crystal & space group & functional & result \\
\hline
HoMgSn & I4/mmm & r²SCAN & Mg-site V$_{zz}$ 0.47 ×10²¹ V/m²; Mg quadrupolar asymmetry parameter η$_{Q}$ 0.23; magnitude of C$_{Q}$(Mg) 2.28 MHz; highest nuclear quadrupole resonance frequency of magnesium 0.677 MHz; Sn-site V$_{zz}$ 6.53 ×10²¹ V/m²; Sn quadrupolar asymmetry parameter η$_{Q}$ 0.00 \\
La$_{3}$AuZn$_{2}$ & P4/mmm & r²SCAN & Zn-site V$_{zz}$ 1.08 ×10²¹ V/m²; Zn quadrupolar asymmetry parameter η$_{Q}$ 0.00; magnitude of C$_{Q}$(Zn) 3.19 MHz; highest nuclear quadrupole resonance frequency of zinc 0.958 MHz \\